DFT results

Task: estimate the ωB97M-V//ωB97X-D3(BJ) result for the gas-phase dissociation Si2Cl6⁺ → Si(SiCl3)Cl2⁺ + Cl (remark: not checked against measurements).
Answer: dissociation energy at 0 K 2.28 eV

Q: What does r2SCAN+rVV10 give for a vacuum-separated HfO$_{2}$ (001) slab containing 6 cation planes and constructed from the non-centrosymmetric orthorhombic structure (space group Pca2_1) (polar along c, both faces bare and identified by their as-cleaved polarity) (remark: not checked against measurements; the film left that phase as it relaxed, and what it became depends on the search)?
A: The average net cation charge from Bader analysis in cation layer 1, counted from the face with positive bound charge is 2.59 e, the average net cation charge from Bader analysis in cation layer 2, counted from the face with positive bound charge is 2.65 e, the average net cation charge from Bader analysis in cation layer 3, counted from the face with positive bound charge is 2.65 e, the average net cation charge from Bader analysis in cation layer 4, counted from the face with positive bound charge is 2.65 e, the average net cation charge from Bader analysis in cation layer 5, counted from the face with positive bound charge is 2.65 e and the average net cation charge from Bader analysis in cation layer 6, counted from the face with positive bound charge is 2.59 e.

Task: estimate the r2SCAN+rVV10 result for the ligand transfer O* + SF4 → O-SF3* + F*, which hands F to a top Zn atom (originally bonded to 3 O) on adsorbate-free wurtzite ZnO(10$\bar{1}$0) (surface unit cell of 1.34 nm²) (remark: not checked against measurements).
Answer: adsorption energy E$_{ads}$ prior to reaction, with negative values for exothermic adsorption -1.49 eV and reaction energy ΔE$_{r}$ from the isolated reactants to the product -1.47 eV

Task: estimate the PBEsol on HSE06 geometries result for the $\mathrm{C_{i}}$–$\mathrm{F_{i}}$ complex in silicon-I (charge 0, spin 1/2, about Cs symmetry, nucleus: C with 3 Si at 1.79 to 1.87 Å, part of the defect and with the most spin) (remark: sensitive to the k-mesh).
Answer: carbon-13 contact hyperfine coupling 25.8 MHz, anisotropic ¹³C HFC A$_{aniso}$ (A∥ = A$_{iso}$ + 2A_aniso) 27.4 MHz and Voronoi atomic spin population ρ 0.317 electrons

Q: What does r2SCAN+rVV10 give for Mo/1H-WS$_{2}$ free-standing monolayer with a four-S vacancy cluster made of two adjacent empty columns (one Mo atom) (landing site, 77 atoms in the sheet supercell)?
A: The E$_{HOMO}$ − E$_{vac}$ (atom side) is -5.24 eV and the LUMO energy relative to the vacuum level on the atom's side is -4.52 eV.

Task: estimate the rev-vdW-DF2 result for the Rh(110) slab with a single Br-for-Rh substitution at 4.0 Å depth (remark: this method missed its lab check on pure metals).
Answer: Br_Rh defect formation energy with chemical potentials fixed by gas-phase HBr minus ½ H$_{2}$ for Br and the elemental solid for Rh 2.94 eV and E$_{seg}$ (vs. equivalent site 5.2 Å deep, negative when this site is preferred) -0.06 eV

Task: estimate the r2SCAN+rVV10 result for one Zn adatom on free-standing monolayer h-BN with a tetravacancy (one N and its three neighbours removed) whose 6 rim atoms each hold one H (remark: this method missed its lab check).
Answer: binding energy at the most stable site, relative to the free atom (positive = bound) 0.19 eV, ΔE$_{TS}$ for atom permeation, referenced to the gas-phase atom 1.38 eV, adsorption energy at the most stable site relative to bulk Zn, negative if more stable than the bulk 1.49 eV, E$_{TS}$ for penetration vs. bulk Zn 3.06 eV, ΔE$_{min}$ (ref. adatom on pristine sheet) -0.05 eV and E$_{TS}$ for penetration vs. adatom on the pristine sheet 1.52 eV

Task: estimate the LDA on PBEsol geometries result for Si randomly substituted for Mo in MoSi$_{2}$ (molybdenum disilicide) (I4/mmm) (c = 3.2/100 per lattice site, or 10% relative to Mo sites only).
Answer: DOS at E$_{F}$ 0.24 states/(eV atom)

Task: estimate the PBEsol result for the band of the bend of OH bonded to Si (3 modes per cell) at the reacting site before the step O-HfCl3* + N2H4 → O-HfCl2(NHNH2)* + HCl (earlier: HfCl4 binds at O-H and loses Cl as HCl) on Q³ α-cristobalite SiO$_{2}$(101) surface (4.9 SiOH nm⁻²) (1.6 nm² supercell) (remark: not checked against measurements).
Answer: out-of-plane IR intensity per cell 110 km/mol

Q: What does r2SCAN with semicore states give for a Ga atom (bonded to 5 O at 1.86 to 1.98 Å) in a-InGaZnO$_{4}$ obtained at a quenching rate of 3 K ps⁻¹ (defect-free, melt-quenched sample 3) (remark: such values missed their lab check; a learned potential made the glass)?
A: The ⁷¹Ga QCC (C_Q) is 19.5 MHz.

Q: What does r2SCAN+rVV10 give for the removal of one surface atom as AlF3(g) on fluorinated α-Al$_{2}$O$_{3}$(0001), with 15.3 bridging F per nm², after replacing 2.2 O per nm² by 2 F each (surface unit cell of 1.37 nm²) (remark: not checked against measurements; a rebuilt layer, which a real surface needn't reach; an upper bound)?
A: The lowest removal energy found among the sites, with any ligands supplied by the surface is 3.46 eV.

Task: estimate the r2SCAN+rVV10 result for halite-type Al$_{0.83}$Sc$_{0.17}$N with gadolinium replacing 2.08% of the host cations (relaxed lattice parameters and positions (zero stress), one Al$_{39}$Sc$_{8}$GdN$_{48}$ SQS, no configurational averaging).
Answer: average QTAIM atomic charge of Al 2.53 e, average QTAIM atomic charge of Sc 1.90 e, average QTAIM atomic charge of Gd 1.86 e and average QTAIM atomic charge of N -2.41 e

Q: What does transition-state theory on r2SCAN+rVV10 give for the reaction C7H5O2* + H* → PhCOOH at a full inhibitor layer of benzoic acid (bound by PhCOOH + NH2* → C7H5O2* + NH3; 4.3 per nm²) on a-Si$_{3}$N$_{4}$ with 4.3 NH$_{2}$/nm² and 4.3 NH/nm² (1.16 nm² surface unit cell) (remark: this method missed its lab check on layers' densities and losses; its edge-sharing tetrahedra may be unusually reactive; one patch of a glass that a learned potential made; other bonds change too; the slab has a lower form)?
A: The activation energy from the local Arrhenius slope for gaseous product desorption at 250 °C is 1.01 eV, the lg(A/s⁻¹), desorption of the gaseous product, T = 250 °C is 18.0 and the log10(k$_{des}$/s⁻¹) of the gaseous product at 250 °C is 8.3.

Q: What does HSE06 + transition-state theory with a kT/h prefactor give for a Ge dangling bond (backed by two Ge and one Si) near the interface of SiO2 on relaxed Si0.25Ge0.75(001) (0.5 Å into the Si0.25Ge0.75 from interface 2, total charge 0, reaction: Ge• + H2 → Ge-H + H) (remark: one path at one site in one model; the released atom ends up bonded, not free; more than one step, with one saddle converged; this method missed its lab check)?
A: The log10 of the zero-point-energy-corrected forward reaction frequency in Hz (s⁻¹) at 125 °C is -4.1 and the log10 of the zero-point-energy-corrected forward reaction frequency in Hz (s⁻¹) at 400 °C is 3.1.

Q: What does optB88-vdW//r2SCAN+rVV10 give for the reaction Ru(EtCp)2 → C14H17Ru* + H* (by C-H scission; Ru(EtCp)2 = bis(ethylcyclopentadienyl)ruthenium) at a full inhibitor layer of trimethoxy(propyl)silane (bound by Si(nPr)(OMe)3 → SiC6H15O3* + ½ H2; 1.9 per nm²) on clean Ru(0001) (1.57 nm² surface unit cell) (remark: not checked against measurements; an unconfirmed saddle)?
A: The saddle-point energy relative to the isolated reactants is 1.27 eV, the activation energy from the adsorbed state is 2.35 eV and the ΔE$_{TS}$, inhibited minus uninhibited surface, each at its best site is 2.94 eV.

Q: What does r2SCAN+rVV10 give for a rearranged form of bare β-Ga2O3(010), after adsorbing 7.3 HBr per nm² (1.37 nm² cell) (remark: a rebuilt layer, which a real surface needn't reach)?
A: The mean net atomic charge (Bader) before modification, surface O that gains 1 added H neighbors is -1.27 e, the mean atoms-in-molecules (AIM) Bader charge after the modification for surface O having 1 added H in its coordination shell is -1.29 e, the mean O–Ga back-bond length before modification, for back bonds that stay intact, surface O bonded to 1 of the added H is 1.905 angstrom and the mean O–Ga back-bond length after modification, intact back bonds of surface O bonded to 1 added H is 1.910 angstrom.